Q: What does GGA-PBEsol give for ML NbOBr2 (structure type: NbOI2) (biaxial strain: +1%, starting geometry for relaxation: polar) (remark: the same calculation in r2SCAN+rVV10 missed its lab check)?
A: The polar displacement of the metals along the metal-oxygen chain axis is 0.137 Å.

Q: What does r2SCAN+rVV10 give for 1L-NbOI2 (NbOI2-type) (biaxial strain: +2%, starting geometry for relaxation: polar) (remark: this method missed its lab check)?
A: The polar displacement of the metals along the metal-oxygen chain axis is 0.182 Å.